Calculated properties

When AlGa3N4(010) [wurtzite (11-20)] on a RuSb2(010) substrate is calculated with r²SCAN+rVV10 with HSE06 band edges, the valence-band edge of AlGa3N4 above that of RuSb2 is -1.62 eV and the conduction-band edge of AlGa3N4 above that of RuSb2 is 1.59 eV. When K2PtCl6(110) on a GaAs(110) substrate is calculated with r²SCAN+rVV10 with HSE06 band edges, the valence-band edge of K2PtCl6 above that of GaAs is -1.89 eV and the conduction-band edge of K2PtCl6 above that of GaAs is -0.269 eV. We ran r²SCAN+rVV10 with HSE06 band edges on P63/mmc AgAlO2(10-10) on F-43m SiGe(110) and found that its valence-band edge of AgAlO2 above that of SiGe is -1.47 eV and its conduction-band edge of AgAlO2 above that of SiGe is 0.399 eV. We ran r²SCAN+rVV10 with HSE06 band edges on Pnma LaGaO3(100) on P4mm BaTiO3(110) and found that its valence-band edge of LaGaO3 above that of BaTiO3 is -0.352 eV and its conduction-band edge of LaGaO3 above that of BaTiO3 is 1.87 eV.